Zr3AgAu5Al3 (Imm2)
functional: EAM (force field)
bulk modulus: 105 GPa

Cs2GaF5 (P4/mmm)
functional: DFT-HSE06
bulk modulus: 23 GPa

PdGeTe (F-43m)
functional: DFT-PBEsol
bulk modulus: 97 GPa

BaNiBr6 (R-3m)
functional: DFT-PBEsol
bulk modulus: 24 GPa

SnGe3S8 (P1)
functional: DFT-PBEsol
bulk modulus: 19 GPa

Ag3AuS2 (R32)
functional: DFT-PBEsol
bulk modulus: 57 GPa

SrGeAs2O8 (C2/m)
functional: MACE-MPA-0 (machine-learned potential)
bulk modulus: 62 GPa

VPd6In (P4/mmm)
functional: DFT-PBEsol
bulk modulus: 194 GPa

Y3PdAl5 (P-62m)
functional: DFT-PBEsol
bulk modulus: 90 GPa

TaW2B6 (R-3m)
functional: DFT-HSE06
bulk modulus: 330 GPa

NbRuMo (P3m1)
functional: SevenNet-l3i5 (machine-learned potential)
bulk modulus: 197 GPa

SrGaP (P3m1)
functional: PET-OMat-S+D3(BJ) (machine-learned potential)
bulk modulus: 46 GPa